Calculated properties

| crystal | case | method | remark | ¹⁷⁷Hf Fermi contact hyperfine interaction [MHz] | ¹⁷⁷Hf anisotropic hyperfine parameter b (A∥ = a + 2b) [MHz] |
|---|---|---|---|---|---|
| baddeleyite-type hafnium dioxide | hafnium vacancy (V_Hf), charge -3, spin 1/2, about C1 symmetry, nucleus: Hf with 7 O at 2.05 to 2.25 Å, 4.05 Å from the atom with the most spin | r2SCAN on HSE06 geometries | this charge is never the stable one; the isotropic part lacks core polarization | 11.3 | 2.74 |